When Cd₂Hg₄SSn₂Te₇ (I4/mmm) is calculated with DFT (PBEsol), the ρ_calc is 8.360 g/cm^3, the average nearest-neighbor distance is 2.926 angstrom, the lattice parameter a is 6.012 angstrom, the unit cell dimension c is 24.07 angstrom, the average distance from Te to its 6 nearest neighbors is 3.023 angstrom and the average distance from S to its 6 nearest neighbors is 2.907 angstrom.

When HgS₂Zn (Cm) is calculated with DFT (r2SCAN), the lattice parameter a is 14.77 angstrom, the unit-cell edge length b is 3.966 angstrom and the unit cell dimension c is 9.624 angstrom.

When alpha-SnO (P4/nmm) is calculated with DFT (LDA), the D(E) averaged from about 0.4 eV below to about 0.4 eV above EF is 0.040 states/eV per atom.

When the Ga_Si defect in Hg₂O₄Si (Fddd) (1 in every 4 substituted) is calculated with PBE+D3(BJ), the lattice parameter a is 6.517 angstrom, the unit-cell edge length b is 10.66 angstrom, the unit cell dimension c is 11.56 angstrom, the ⟨dNN⟩ (dopant site, 4-fold coordination) is 1.866 angstrom and the ΔV/V (per-atom volumes) is -0.434 %.

When a sheet of WS2 (P63/mmc) (2 layers) is calculated with PBE+D3(BJ), the cleavage energy Ecl is 0.58 J/m2.

We ran PBE+D3(BJ) on a neutral Se vacancy (site 3 of 4) in W3MoSe8 (Pmm2) (24-atom cell) and found that its avg. 1NN radial relaxation around the defect (+ outward, − inward) is -0.079 angstrom and its largest host-atom relaxation distance is 0.098 angstrom.

When D03 triiron silicide(110) (3.9 Å thin film) is calculated with DFT (PBE) (remark: doubtful: it includes the strain energy of another functional's geometry), the surface energy σ is 2.32 J/m2.

We ran DFT (r2SCAN) on Te3Se5 (Pm-3m) and found that its volume per atom is 26.0 Å³/atom.

When a neutral Na interstitial in Na6S2O8FCl (Fm-3m) (36-atom cell, from the pure elements) is calculated with PET-OMat-S (machine-learned potential), the formation energy is 0.52 eV.

We ran r2SCAN+D3(BJ)-ATM on the neutral V_O defect (next to 1 La, 2 Lu and 1 Y) in La₂LuO₆Y (Pm) (vs. pure elements, 30 atoms/cell) (remark: doubtful: it includes the strain energy of another functional's geometry) and found that its formation energy is 6.96 eV.

We ran WC on Cd₂HgTe₃(100) (I4̄m2) (7.1 Å thin film) (remark: doubtful: it includes the strain energy of another functional's geometry) and found that its surface energy σ is 0.24 J/m2.

We ran DFT (PBEsol) on S₂SeZn₃(100) (Imm2) (5.7 Å thin film) and found that its ionization potential (IP) is 5.91 eV.